DFT-PBEsol predicts that orthorhombic Ta₆MoW₄Fe (space group Imm2) has a density of states within about 0.4 eV of the Fermi level of 0.602 states/eV per atom.

PBE+U predicts that orthorhombic Li₂Gd₂Fe₅Cu₃ (space group Pmmm) has a volume of 15.1 Å³/atom.

PET-OMat-S (machine-learned potential) predicts that MgSn2HgSe4 (space group P2/m) (remark: without LO-TO splitting) has a top optical phonon of 192 cm-1.

rev-vdW-DF2 gives monoclinic Hf₂VSe₄Te₂ (space group C2/m) a volume of 24.9 Å³/atom.

DFT-PBEsol gives tetragonal Cs₂TlCl₅ (space group I4mm) a theoretical band gap of 2.20 eV.

WC predicts that NbSn2S2Se4 (space group P3m1) (+2.4% biaxial strain in the (0001) plane, other dimensions held) has a theoretical band gap of 0.00 eV.

DFT (r2SCAN) predicts that triclinic SrCaTeO₅ (space group P1) has a density of 4.403 g/cm³, a mean distance to the nearest neighbour of 2.018 Å, a lattice constant a of 4.075 Å, a lattice constant b of 5.842 Å, a lattice constant c of 6.319 Å and a mean distance from the Te site to its 5 nearest neighbours of 1.925 Å.

SevenNet-l3i5 (machine-learned potential) predicts that KPrS2 (space group R-3m) (-1.6% biaxial strain in the (0001) plane) has an energy relative to the unstrained cell of 4.029 meV/atom and a mean in-plane stress, positive in tension of -1.431 GPa.

DFT (r2SCAN) gives orthorhombic Ta₄VB₆ (space group Cmmm) an energy of formation of -0.81 eV/atom.

DFT-PBEsol predicts that orthorhombic Pb₄SSeTe₂ (space group Cmmm) has a theoretical band gap of 0.00 eV.

DFT-PBEsol gives MgCdZnSnS4 (space group I-4) a mean electron mass of 0.51 m_e.

PET-OMat-S (machine-learned potential) predicts that cubic LuNiZn₄ (space group F4̄3m) has a bulk modulus of 94 GPa.

DFT (r2SCAN) gives rhombohedral Al₄P₃As (space group R3m) (lattice fixed to that of Ga₄P₃As) (remark: without LO-TO splitting) a top optical phonon of 471 cm-1.

DFT (LDA) gives monoclinic Sr₂CuP₂O₈ (space group C2/m) a largest spin moment on one atom of 0.191 μB.

DFT-PBEsol gives Ba2AuS2Br (space group R-3m) (remark: without LO-TO splitting) a top optical phonon of 354 cm-1.

DFT (r2SCAN) predicts that trigonal SrCaAg₂AsP (space group P3̄m1) has a theoretical band gap of 0.30 eV.

DFT-PBEsol gives tetragonal Mg₂Ta₂Sc (space group I4/mmm) an energy of formation of 0.22 eV/atom.

DSH+SOC gives gamma-TeO₂ (-2% [001] uniaxial strain) a theoretical band gap of 4.99 eV. When unstrained TeO2 (P41212) is measured, the optical gap is 3.5 eV.

hybrid DFT (HSE06) gives ZnIn2 (space group Fm-3m) a lowest optical phonon at the zone centre (negative if imaginary) of 97.57 cm⁻¹.

DFT-PBEsol gives tetragonal TiMn₂Fe₅ (space group I4/mmm) (at p = 5 GPa) (remark: doubtful) a density of states within about 0.2 eV of the Fermi level of 1.089 states/eV per atom, a spin polarisation near the Fermi level of -17.71 %, a largest spin moment on one atom of 1.269 μB, a magnetocrystalline anisotropy (positive for an easy axis) of 0.068 meV/atom, a magnetocrystalline anisotropy per volume (positive for an easy axis) of 1.018 MJ/m³ and an orbital moment of the most magnetic element of 0.039 μB.

MACE-MPA-0 (machine-learned potential) predicts that IrIn2 (space group Fm-3m) (remark: without LO-TO splitting) has a top optical phonon of 140 cm-1.

LDA+U predicts that tetragonal FeN (space group I4/mmm) has a net moment of 0.00 μB/atom.

MACE-MPA-0+D3(BJ) (machine-learned potential) gives C8H5ClN4 (space group P-1) (at 4.5 GPa) a lowest optical phonon at the zone centre (negative if imaginary) of 56.93 cm⁻¹.

DFT-PBEsol gives monoclinic In₂Ga₂N₃As (space group Pm) (remark: without LO-TO splitting) a top optical phonon of 658 cm-1.